{"compound": "VRuCoNiSi8", "space_group": "No. 8", "method": "PBE", "formation energy [eV per atom]": -0.3}